TiNiSi-type ScRuSi was studied in r²SCAN with spin–orbit coupling + Boltzmann transport (remark: the same calculation in r2SCAN missed its lab check; the mean free path is too short for Boltzmann transport to be reliable), where its phonon-limited resistivity at 295 K (along a) equals 140 μΩ cm, its phonon-limited resistivity at 295 K (along b) equals 46.5 μΩ cm, its phonon-limited resistivity at 295 K (along c) equals 74.3 μΩ cm and its phonon-limited resistivity at 295 K (averaged over directions) equals 71.3 μΩ cm.
SiHI3 adsorbed on the Ni/Si-terminated NiSi(111) surface was studied in rev-vdW-DF2, where its zero-point energy change on adsorption equals -0.03 eV, its net Bader charge on the adsorbate equals -0.04 e, its work function change on adsorption (one adsorbate per 1.16 nm²) equals -0.37 eV and its highest harmonic wavenumber of the adsorbate equals 1680 cm-1.